{"compound": "orthorhombic perovskite PZO", "space_group": "Pbam, orthorhombic", "system": "Se_O center, 4f position, CN = 2 (Zr), average bond length 2.05 Å", "method": "DFT (r2SCAN)", "d_min(Se–O), q = +6 [Å]": 1.74, "off-center displacement of Se (charge state +6) [Å]": 1.97, "d_min(Se–Zr), q = 0 [Å]": 2.52, "off-center displacement of Se (charge state 0) [Å]": 0.06, "d_min(Se–Zr), q = -2 [Å]": 2.56, "off-center displacement of Se (charge state -2) [Å]": 0.08}